Calculated properties

[PBE] Na4I3Cl [Pm-3m, no. 221]: hole mass (harmonic mean over directions) = 0.883 m_e, shear modulus (Hill average) = 9.06 GPa, Young's modulus (Hill average) = 22.94 GPa, elastic constant C11 = 31.68 GPa, elastic constant C12 = 8.62 GPa